DFT results

Crystal, Space group, Theory, Result
SrMg, Pm-3m, PBEsol, product of λ and the phonons' mean square energy 58 meV²; logarithmic mean energy of the phonons that couple 10.6 meV
AgYb, Pm3̄m, PBEsol, product of λ and the phonons' mean square energy 15 meV²; logarithmic mean energy of the phonons that couple 7.6 meV; thermodynamic critical field at 0 K 0 mT